Compound, Symmetry, System, Functional, Result
monoclinic Se₁₀Ta₃V, "Cm, no. 8", +1% (001) biaxial strain, PBE, density of states within about 0.4 eV of the Fermi energy 0.536 states/eV per atom; strain energy 1.236 meV atom⁻¹; mean in-plane normal stress in the tension-positive convention 0.675 GPa
trigonal NiPd, "P-3m1, no. 164", uniaxial strain ε = -0.5% along [11-20], PBE, magnetization M 0.47 Bohr magnetons per atom